With r²SCAN, we obtain for V2SiSe4 (space group Pnma) a formation energy of -0.8 eV per atom.

Calculations on InMg2B2 (space group P6_3/mmc) with r²SCAN yield a formation energy of -0.1 eV per atom.

Calculations on RhMnO4 (space group P2_1/c) with r2SCAN+U yield a formation energy of -1.4 eV per atom.

With r2SCAN+rVV10, we obtain for Mo2BaK2O8 (space group R-3m) a formation energy of -2.5 eV per atom.

With r2SCAN+rVV10, we obtain for ScGe2SbTe6 (space group R3) a formation energy of -0.4 eV per atom.

With r²SCAN, we obtain for HfTaNb2C2N2 (space group I4/mmm) a formation energy of -1.0 eV per atom.

Calculations on Ba2Zn2BrF7 (space group P21/m) with r²SCAN yield a formation energy of -3.2 eV per atom.

Calculations on PtCdO3 (space group Cmcm) with HSE yield a formation energy of -0.7 eV per atom.

With r²SCAN, we obtain for GaIn8Cu3Se14 (space group P1) a formation energy of -0.6 eV per atom.

Calculations on Cs3Ga2As3O12 (space group Cmc2_1) with r²SCAN yield a formation energy of -1.8 eV per atom.

Calculations on InGeSiP (space group Pmn21) with r2SCAN+rVV10 yield a formation energy of -0.2 eV per atom.

Calculations on Sn4Sr12OS15 (space group I-43m) with r²SCAN yield a formation energy of -2.0 eV per atom.

With r²SCAN, we obtain for Ir4Sm9LiO24 (space group I4_1) a formation energy of -2.6 eV per atom.

Calculations on Ga3In2Zn3Cd2As5S5 (space group Pmm2) with r²SCAN yield a formation energy of -0.6 eV per atom.

Calculations on MgBe7O8 (space group P3m1) with r²SCAN yield a formation energy of -2.9 eV per atom.

With r²SCAN, we obtain for KLu2CuO4 (space group P-3m1) a formation energy of -2.8 eV per atom.